Calculated properties

- zinc metatitanate in Cmc2_1: r2SCAN+rVV10 (remark: doubtful) electron effective mass 2.32 m₀
- BiP3Rh4S4 in R3: DFT (PBEsol) (remark: doubtful) electron effective mass 1.10 m₀
- Al2GeTe in I-42d: MS-PBEl (remark: doubtful) electron effective mass 0.33 m₀
- HfMo4O16Zr in C2: DFT (r2SCAN) electron effective mass 1.63 m₀